DFT results

## monoclinic C$_{16}$H$_{14}$N$_4$O (P2$_1$)
r2SCAN+rVV10 results
electron mass (at 4° from a): 2.5 m_e
electron mass (along b): 4.0 m_e
electron mass (at 4° from the normal to the ab plane): 27 m_e

## tetragonal GaSrN (P4/nmm)
DFT (r2SCAN) results
absorption of a small sphere in water (400 to 700 nm): 23 μm²/μm³
absorption of a small sphere in water (700 to 1350 nm): 8.6 μm²/μm³

## orthorhombic TcC$_5$O$_5$Br (Pnma)
r2SCAN+rVV10 results
quadrupole coupling size (Br): 291 MHz
highest NQR line (Br): 146 MHz

## Ca2SnGeTe4 (P2/m)
hybrid DFT (HSE06) results
calculated band gap: 1.57 eV

## C2H3AgN3O4Re (P-1, No. 2)
r2SCAN+rVV10 results
mean Bader charge (Ag): 0.68 e
mean Bader charge (Re): 2.90 e
mean Bader charge (C): 1.10 e
mean Bader charge (O): -0.95 e
mean Bader charge (N): -0.98 e
mean Bader charge (H): 0.32 e

## monoclinic In$_2$H$_2$Te$_2$SO$_{11}$ (C2/c)
r2SCAN+rVV10 results
calculated band gap: 4.19 eV

## cubic EuLiCs$_2$Br$_6$ (Fm$\bar{3}$m)
r2SCAN+rVV10 shifted to the HSE06 gap results
direct absorption at 589 nm: 11 per μm
efficiency of an ideal solar cell 0.5 μm thick by direct absorption: 31.5 %

## trigonal HfK$_2$Sb$_2$O$_6$ (P$\bar{3}$m1)
r2SCAN+rVV10 results
nearest neighbours (Sb–O): 1.93 Å
nearest neighbours (Hf–O): 2.07 Å
nearest neighbours (K–O): 2.83 Å

## orthorhombic AuAgLa$_3$ (Cmcm)
DFT (r2SCAN) results
elastic constant (C11): 74.0 GPa
elastic constant (C12): 32.4 GPa
elastic constant (C13): 35.8 GPa
elastic constant (C22): 59.4 GPa
elastic constant (C23): 32.4 GPa
elastic constant (C33): 74.0 GPa

## orthorhombic GaZn$_2$CuSr (Imm2)
DFT (r2SCAN) results
plasma frequency: 5.71 eV
rms Fermi velocity: 7.17 ×10⁵ m/s
resistivity times mean free path: 11.7 ×10⁻¹⁶ Ω m²
lowest plasma frequency: 4.94 eV
highest plasma frequency: 6.08 eV
resistivity times mean free path along best axis: 9.96 ×10⁻¹⁶ Ω m²

## Al3BC3 (P63/mmc)
r2SCAN shifted to the HSE06 gap results
onset of direct absorption at 1 per μm: 3.92 eV
calculated onset above band gap: 1.30 eV
onset of direct absorption at 10 per μm: 4.49 eV
direct absorption at 589 nm: 0.00 per μm
efficiency of an ideal solar cell 0.5 μm thick by direct absorption: 0.5 %

## monoclinic Bi$_2$Si$_2$O$_7$ (C2/m)
GW (G₀W₀@r2SCAN) results
calculated least direct gap: 4.27 eV
quasiparticle weight at valence top: 0.79
quasiparticle weight at conduction bottom: 0.83
calculated band gap with spin-orbit coupling: 3.75 eV
calculated least direct gap with spin-orbit coupling: 3.80 eV

## C6H4F2 (P21/c)
r2SCAN+rVV10 results
shear modulus: 3.8 GPa
Young's modulus: 10.3 GPa
Poisson ratio: 0.34
density: 1.60 g/cm³
hydrostatic bulk modulus: 10.8 GPa
universal anisotropy index: 1.3

## tetragonal Nb$_2$CeCaO$_8$ (I$\bar{4}$)
hybrid DFT (HSE06) results
calculated band gap: 3.22 eV

## tetragonal Ru$_2$MgSrGe$_2$ (P4mm)
DFT (r2SCAN) results
wavelength (dip in reflectance): 410 nm
reflectance (dip in reflectance): 35 %

## orthorhombic HgNaK$_2$Cl$_5$ (Cmc2$_1$)
r2SCAN+rVV10 results
volume: 26.8 Å³/atom